First-principles data

low-density amorphous InGaZnO₄ (5.24 g/cm³), O atom (bonded to 2 Ga and 1 Zn at 1.84 to 2.04 Å), quenched structure 5, no defects
functional: r2SCAN
remark: such values missed their lab check; a learned potential made the glass; the sign means little, as η is near 1
C_Q(¹⁷O): 5.55 MHz
η_Q: 0.90

amorphous In-Ga-Zn-O (In:Ga:Zn = 3:2:1), O atom (bonded to 2 In and 1 Ga; 3.06 Å from the defect) at interstitial H (charge -1; as a hydroxyl; nearest metals Zn at 2.6 Å, Ga at 2.6 Å, In at 2.8 Å, Ga at 2.9 Å and Zn at 3.3 Å)
functional: r2SCAN
remark: such values missed their lab check; a learned potential made the glass; metals trap two of the electrons, and in HSE06 such forms are almost never as stable as charge +1; includes a lasting rearrangement of the glass
C_Q(¹⁷O): 5.25 MHz
η_Q: 0.52

amorphous In-Ga-Zn-O (In:Ga:Zn = 1:3:2), O atom (bonded to 1 In, 1 Ga and 2 Zn; to 1 In, 1 Ga and 1 Zn without the defect; 2.87 Å from the defect) at an O vacancy holding two H (charge 0; as two H on metals; the missing O was bonded to 2 In, 1 Ga and 1 Zn; nearest metals In at 1.6 Å, Ga at 1.8 Å, Zn at 2.7 Å, In at 3.3 Å and Ga at 3.8 Å)
functional: HSE06 on r2SCAN geometries
remark: such values missed their lab check; a learned potential made the glass; the structure isn't a minimum in HSE06; includes a lasting rearrangement of the glass
C_Q(¹⁷O): 3.75 MHz

amorphous oxide of Ga and Zn in the atomic ratio 5:1, O atom (bonded to 3 Ga; to 4 Ga without the defect; 2.73 Å from the defect) at an O vacancy (charge +2; the missing O was bonded to 3 Ga and 1 Zn; nearest metals Ga at 2.1 Å, Ga at 2.3 Å, Ga at 2.8 Å, Zn at 2.9 Å and Ga at 3.1 Å)
functional: r2SCAN
remark: such values missed their lab check; a learned potential made the glass; includes a lasting rearrangement of the glass
C_Q(¹⁷O): 2.52 MHz
η_Q: 0.22

amorphous In-Ga-Zn-O (In:Ga:Zn = 5:1:3), O atom (bonded to 3 In; to 4 In without the defect; 2.99 Å from the defect) at interstitial H (charge -1; as a hydroxyl; nearest metals Ga at 2.4 Å, Ga at 2.6 Å, Zn at 2.6 Å, In at 2.7 Å and In at 2.8 Å)
functional: LAK on r2SCAN geometries
remark: such values missed their lab check; a learned potential made the glass; it may ionize in a larger cell; metals trap two of the electrons, and in HSE06 such forms are almost never as stable as charge +1; includes a lasting rearrangement of the glass
C_Q(¹⁷O): 5.68 MHz

amorphous In-Ga-Zn-O (In:Ga:Zn = 1:3:6), O atom (bonded to 2 Ga and 2 Zn; to 1 Ga and 2 Zn without the defect; 2.74 Å from the defect) at interstitial H (charge -1; as H on metal; nearest metals Zn at 1.6 Å, Zn at 1.7 Å, Zn at 2.7 Å, Zn at 3.0 Å and Zn at 3.0 Å)
functional: LAK on r2SCAN geometries
remark: such values missed their lab check; a learned potential made the glass; usually not the lowest form at this charge
C_Q(¹⁷O): -2.76 MHz

amorphous In-Ga-Zn-O (In:Ga:Zn = 4:2:3), O atom (bonded to 2 In, 1 Ga and 1 Zn; 3.04 Å from the defect) at an O vacancy holding one H (charge +1; as H on metal; the missing O was bonded to 3 In; nearest metals In at 2.0 Å, In at 2.5 Å, Zn at 2.8 Å, In at 2.9 Å and In at 3.3 Å)
functional: LAK on r2SCAN geometries
remark: such values missed their lab check; a learned potential made the glass
C_Q(¹⁷O): 2.67 MHz

amorphous In-Zn oxide (In:Zn = 2:1), O atom (bonded to 3 In and 1 Zn at 1.94 to 2.26 Å), defect-free, quenched sample 1
functional: LAK on r2SCAN geometries
remark: such values missed their lab check; a learned potential made the glass
C_Q(¹⁷O): 2.59 MHz